Simulation summary

monoclinic HfTa2Te6 (space group C2/m), P = 3 GPa
functional: rev-vdW-DF2
volume: 26 Å³/atom